Calculated properties

1. PbCuScSe2S [Cmcm]: DFT-r2SCAN formation energy relative to the convex hull 15 meV/atom, cohesive energy per atom 4.26 eV per atom, ρ_calc 6.53 g/cm³, formation energy per atom including spin-orbit coupling -1.096 eV per atom